harmonic transition-state theory on optB88-vdW//rev-vdW-DF2 predicts that conversion of surface-bound cyclo[C(CHCH2)CHCHCHCHCH] to cyclo[C(CHCH)CHCHCHCHCH] by O adatoms, with OH* as co-product, on Mo(111) (remark: the same calculation in rev-vdW-DF2 missed its lab check on barriers) has a log10 of the forward rate constant in s⁻¹ (200 °C, per site at unit coverages) of 2.7, a log10 of the forward rate constant in s⁻¹ (300 °C, per site at unit coverages) of 4.5, a log10 of the forward rate constant in s⁻¹ (400 °C, per site at unit coverages) of 5.8 and a log10 of the backward rate constant in s⁻¹ (300 °C, per site at unit coverages) of 10.0.
rev-vdW-DF2 with HSE06 band edges predicts that a Pd substitutional on Ga in alpha-Ga2O3 (R-3c) (Δμ_i = 0 for all elements, relative to the elemental phases) (remark: not checked against measurements) has a formation energy with Fermi level in mid gap of 4.05 eV and a most stable charge with Fermi level in mid gap of 1 e.
r2SCAN + Boltzmann transport with a constant mean free path gives NaPt3B (P6/mmm) (at the r2SCAN equilibrium geometry) (remark: this method missed its lab check; the bands' parts of the mean Hall coefficient nearly cancel, so unequal scattering could change even its sign) an apparent carrier density from the size of the mean Hall coefficient at 295 K of 14.8 ×10²² cm⁻³ and a Hall mobility at 295 K per nm of mean free path of 0.316 cm²/(V s).
ωB97M-V//ωB97X-D3(BJ) gives the gas-phase dissociation Htriaz⁺ (rearranged) → (CH3)2CHNHNNC(CH3)2⁺ + H (parent molecule: 1,3-diisopropyltriazene) (remark: not checked against measurements; the ion is at best metastable) a dissociation energy at 0 K of 1.86 eV.
ωB97M-V//ωB97X-D3(BJ) gives the gas-phase reaction H2O + Si(OH)3(Si(OH)3) → SiH(OH)3 + Si(OH)4 (second reactant: a molecular model of an oxygen vacancy, which is an Si-Si bond; surface modeled: silica) (remark: not checked against measurements) a reaction enthalpy at 298 K of -140.8 kJ/mol, a Gibbs energy of reaction at 100 °C and 1 bar of -148.9 kJ/mol, a Gibbs energy of reaction at 200 °C and 1 bar of -151.7 kJ/mol, a Gibbs energy of reaction at 300 °C and 1 bar of -154.7 kJ/mol and a Gibbs energy of reaction at 400 °C and 1 bar of -157.7 kJ/mol.
optB88-vdW//r2SCAN+rVV10 predicts that HfCl4 adsorbed on a full inhibitor layer of acetic acid (bound by AcOH → C2H3O2* + ½ H2; 7.2 per nm²), less one molecule per cell, on clean (111) surface of platinum (A = 1.67 nm² per cell) (remark: not checked against measurements) has a molecular adsorption energy (negative if bound) of -1.07 eV.
RPBE//rev-vdW-DF2 gives an adlayer of H atoms on Mo/Si-terminated t-MoSi2(110) (in-plane cell area 1.25 nm²) (remark: not checked against measurements) a mean formation energy per adsorbate (22.4 per nm², against H2(g)) of 0.04 eV and a mean formation energy per adsorbate (24.0 per nm², against H2(g)) of 0.12 eV.
PBEsol on HSE06 geometries predicts that the mean line of the regular O atoms inside the amorphous SiO2 in a stack of nitrided SiO2 on Si(001) (remark: one small model of the interface) has a standard deviation over atoms of the initial-state O 1s shift of 0.14 eV.
r2SCAN+rVV10 predicts that the etch step *WOCl3 + *Cl → WOCl4(g) (the W is an adatom, and takes Cl from the terrace) on W(110) with 3.5 Cl/nm² on the terrace (surface area of 1.13 nm² per cell) (remark: the saddle covers only part of the step; the saddle may be that of another motion) has a W-Cl distance at the transition state (a bond that the reaction forms) of 3.85 Å, a W-Cl distance at the transition state (a bond that the reaction breaks, shorter of two) of 3.74 Å, a W-Cl distance at the transition state (a bond that the reaction breaks, longer of two) of 4.12 Å and a lower bound on the transition state's imaginary frequency of 96 cm-1.
r2SCAN+rVV10 predicts that a surface Si atom (bonded to 3 Co and 2 Si, and to Sn of the adsorbate; 0.1 Å below the adsorbate-free surface's top heavy atom) beside reacted Sn(NMe2)4 (split into C6H18N3Sn (on Co and Si) and C2H6N (on Si)) on clean CoSi2(111) surface with Si–Co–Si trilayer termination (adsorbed at an areal density of 0.91/nm²) (remark: other products may be lower) has a shortest bond length Si-Co of 2.19 Å, a longest bond length Si-Co of 2.34 Å, a shortest bond length Si-Si of 2.51 Å, a longest bond length Si-Si of 2.55 Å and a bond length Si-Sn (to the adsorbate) of 2.70 Å.
LDA on r2SCAN+rVV10 geometries predicts that a vacancy of oxygen at the 180-degree domain wall on (100) in polar orthorhombic (Pca21) HfO2 (with the tetragonal pattern reversed and the polar layers in register, charge +1, defect at (0.25, 0.75, 0.25) of the non-polar parent's cell, 3-fold O site, one defect per 51 Å² of wall, wall moving with oxygen crossing the cation plane) (remark: not checked against measurements; the wall slides freely from some places; uncorrected for its images' field, which can attract the wall) has a highest overall climb for the wall to pass the defect (easier direction) of 0.702 eV and a highest overall climb for the wall to pass the defect (harder direction) of 0.723 eV.
DFT-HSE06 predicts that a vacancy of In in zinc-blende InP (F-43m) (charge -1, spin 1, about C2v symmetry, nucleus: In with 4 P at 2.53 to 2.59 Å, 4.86 Å from the atom with the most spin, mean of 4 alike) (remark: a lower, rearranged state exists; the ground state is unsure) has a net spin on the atom (in its Voronoi cell) of 0.007 electrons, a net s spin on the atom (in its PAW sphere) of 0.002 electrons, a net p spin on the atom (in its PAW sphere) of 0.005 electrons and a net d spin on the atom (in its PAW sphere) of 0.002 electrons.
r2SCAN+rVV10//rev-vdW-DF2 predicts that *CH3CH2C → *CH3CHC + *H over Co(0001) (remark: not checked against measurements) has a reaction energy (each species adsorbed separately) of -0.07 eV.
r2SCAN-D4//ωB97X-D3(BJ) predicts that the gas-phase DEA pathway from CF3CH2OCF2CHF2 to F plus a CHF2CFOCH2CF3⁻ ion consisting of weakly bound subunits (parent molecule: 1,1,2,2-tetrafluoroethyl 2,2,2-trifluoroethyl ether) (remark: not checked against measurements) has a thermochemical threshold energy at 0 K of 1.88 eV.
RPBE//rev-vdW-DF2 predicts that atomic Si coadsorbed with 11.8 preadsorbed O atoms per nm² on Ru(0001) (in-plane cell area 1.02 nm²) (remark: the same calculation in rev-vdW-DF2 missed its lab check on clean surfaces) has a formation energy (against SiH4(g) and H2(g)) of 0.35 eV and a change in adsorption energy from the clean surface (positive if weaker) of 1.20 eV.
LAK on r2SCAN geometries predicts that a Zn atom (neighbours O at 1.86, 1.90, 2.17 and 2.21 Å; nearest metal Zn at 2.75 Å; 2.64 Å from the defect) at an O vacancy holding one H (charge 0; as H on metal; the missing O was bonded to 1 In, 2 Ga and 1 Zn; nearest metals Ga at 1.8 Å, In at 2.5 Å, Ga at 2.6 Å, Zn at 2.6 Å and Zn at 3.3 Å) in InGaZnO4 (amorphous, low density, 5.53 g/cm³) (remark: not checked against measurements; a learned potential made the glass; it may ionize in a larger cell; the isotropic part lacks core polarization; this form is never the stable one in HSE06) has an isotropic ⁶⁷Zn hyperfine coupling of 2.2 MHz, a principal ⁶⁷Zn hyperfine value (smallest in size) of 1.3 MHz, a principal ⁶⁷Zn hyperfine value (middle in size) of -7.3 MHz and a principal ⁶⁷Zn hyperfine value (largest in size) of 12.5 MHz.
r2SCAN+rVV10//rev-vdW-DF2 gives the reaction SiCl3N(CH3)2* → SiCl2N(CH3)2* + Cl* on Si-terminated ZrSi2(021) (axes c < a < b) (remark: the same calculation in rev-vdW-DF2 missed its lab check) an activation barrier from the adsorbed reactant of 0.51 eV and an energy of the transition state relative to the gas-phase reactant of -0.18 eV.
harmonic transition-state theory on rev-vdW-DF2 predicts that the dissociation of adsorbed Mo(NH2)Cl5 into adsorbed Mo(NH2)Cl4 and Cl on Mo/N-terminated β-Mo2N(001) (remark: this method missed its lab check on barriers) has a log10 of the forward rate constant in s⁻¹ (200 °C) of 10.7, a log10 of the forward rate constant in s⁻¹ (300 °C) of 11.2, a log10 of the forward rate constant in s⁻¹ (400 °C) of 11.5 and a log10 of the backward rate constant in s⁻¹ (300 °C, per site at unit coverages) of -15.5.
rev-vdW-DF2//r2SCAN+rVV10 gives the reaction Hf(NMe2)3* + F* + HNMe2(g) → Hf(NMe2)4* + HF(g) at a top Hf atom (originally bonded to 6 F) on HfF4(100) (surface area of 1.52 nm² per cell) (remark: not checked against measurements; a state may be metastable) a reaction energy of the ligand's uptake of 0.61 eV.
DFT-r2SCAN gives cleavage on the (100) plane of NbAl3 (I4/mmm) (D022 structure, cut between atomic planes 1.92 Å apart, with Nb and Al outermost on both sides) a density of broken bonds of 48.7 per nm² and a longitudinal elastic stiffness along the plane's normal of 266 GPa.
optB86b-vdW on r2SCAN geometries predicts that a Hf substitutional on Al in CuAl2 (I4/mcm) (remark: not checked against measurements) has a solution energy (against bulk Hf and bulk Al) of -0.33 eV.
scalar-relativistic r2SCAN gives the Mn–Os pair (neutral atoms, isolated) (spin-polarized (unrestricted), lowest state found) an expectation value of S² (0.3 Å apart) of 3.77, an expectation value of S² (0.35 Å apart) of 3.76, an expectation value of S² (0.4 Å apart) of 0.76, an expectation value of S² (0.45 Å apart) of 0.75, an expectation value of S² (0.5 Å apart) of 3.77 and an expectation value of S² (0.6 Å apart) of 8.75.
r2SCAN+rVV10 predicts that a free-standing (-101) film of 8 cation layers cut from monoclinic (P21/c) ZrO2 (with 5 H2O taken up on each face per 35 Å² cell) (remark: not checked against measurements) has an effective coordination number in cation layer 1 (counted from the surface, mean of both faces) of 6.5, an effective coordination number in cation layer 2 (counted from the surface, mean of both faces) of 6.8, an effective coordination number in cation layer 3 (counted from the surface, mean of both faces) of 6.7 and an effective coordination number in cation layer 4 (counted from the surface, mean of both faces) of 6.7.
r2SCAN+rVV10 gives the etch step (*Si)2(*SiH)SiH + H(g) → (*Si)2SiH2 + *SiH• (H• breaking the Si-Si dimer bond) on H-terminated Si(100)-(2×1), one H per dimer atom (surface area of 1.18 nm² per cell) (remark: this method missed its lab check on barriers; no saddle was found; semilocal DFT tends to lower or remove radicals' barriers) an activation barrier (from the start of the path) of 0.00 eV.